Computed values

Within DFT-r2SCAN, W3V4Ti (P4/mmm) is found to have a D(E_F) with spin-orbit interaction of 1.00 per eV per atom and a cohesive energy E_c including the spin-orbit interaction of 5.78 eV/atom.
Within DFT-r2SCAN, Be2LiNaF6 (C2/c) is found to have a nearest-neighbour Be–F distance of 1.52 angstrom, a nearest-neighbour Li–F distance of 1.85 angstrom and a nearest-neighbour Na–F distance of 2.21 angstrom.
Na8P2S (C2/m) was studied in DFT-r2SCAN, where its conduction-band effective mass at 25° from [101] equals 0.17 m0, its conduction-band effective mass at 23° from [10−1] equals 0.18 m0 and its electron effective mass along the b axis equals 0.20 m0.
Sr2RaSb2 (P-3m1) was studied in r2SCAN+rVV10, where its volume equals 44 Å³/atom.
Within DFT-r2SCAN, Zr2HfC3 (P-3m1) is found to have a partial DOS of Hf 5d states at E_F per eV and Hf atom of 0.071, a partial DOS of Zr 4d states at E_F per eV and Zr atom of 0.083 and a partial DOS of C 2p states at E_F per eV and C atom of 0.16.
La6GeAs3S2 (C2/m) was studied in r2SCAN+rVV10, where its partial DOS of La 5d states at E_F per eV and La atom equals 0.30, its partial DOS of La 4f states at E_F per eV and La atom equals 0.047, its partial DOS of Ge 4s states at E_F per eV and Ge atom equals 0.001, its partial DOS of Ge 4p states at E_F per eV and Ge atom equals 0.23, its partial DOS of As 4s states at E_F per eV and As atom equals 0.001 and its partial DOS of As 4p states at E_F per eV and As atom equals 0.068.
Na2YHgF8 (P-1) was studied in DFT-r2SCAN, where its absolute value of the spin moment μ_S at the Hg site (SOC included) equals 0.32 Bohr magnetons.
Within DFT-r2SCAN, TbIr2Si2 (I4/mmm) is found to have a n(Tb 5d) per atom summed over filled states of 2.2, a Tb 5d-band center vs. E_F (occupied states) of -3.28 eV, a n(Ir 5d) per atom summed over filled states of 8.1, an Ir 5d-band center vs. E_F (occupied states) of -3.85 eV, a n(Si 3p) per atom summed over filled states of 2.8 and a Si 3p-band center vs. E_F (occupied states) of -4.67 eV.
Within r2SCAN shifted to the HSE06 gap, RhSrSbO6 (P312) is found to have a direct-transition absorption onset at α = 10 × 10⁴ cm⁻¹ of 1.47 eV and an ideal solar cell efficiency η (thickness L = 0.5 μm, direct absorption) of 30.0 %.
VNiTe (P-3m1) was studied in r2SCAN+rVV10, where its intensity reflection coefficient at 450 nm equals 51 %, its intensity reflection coefficient at 550 nm equals 47 %, its intensity reflection coefficient at 633 nm equals 46 % and its intensity reflection coefficient at 650 nm equals 45 %.
Within DFT-HSE06, PaLiNaTe3 (Cmcm) is found to have a calculated energy gap of 2.1 eV.
ZnCeAsN (R-3m) was studied in DFT-HSE06, where its calculated energy gap equals 0.8 eV.